DFT results

r²SCAN+U gives Sr4MnTi3O12 in Im-3m a K_0 of 189 GPa.
r²SCAN+rVV10 predicts that tetragonal CsGdTe₄ in P4/nbm has a K_0 of 30 GPa.